Computed values

According to r2SCAN molecular dynamics, the recoil ejection of W from the surface of p(2×1)-O/W(110) with O at 0.5 ML in 3-fold hollow sites (outward kick perpendicular to the surface on the W atom (10 W-W plus 2 W-O surface bonds, 1.14 Å below the top atom), 1.13 nm² supercell at 0 K, one trajectory after 14.23 eV recoil) has a surface-normal KE of W (t = 14.84 fs) of 12.11 eV, a surface-normal KE of W (t = 27.92 fs) of 10.17 eV, a surface-normal KE of W (t = 44.95 fs) of 8.68 eV, a surface-normal KE of W (t = 62.92 fs) of 6.92 eV, a surface-normal KE of W (t = 80.92 fs) of 5.25 eV and a surface-normal KE of W (t = 104.92 fs) of 3.02 eV.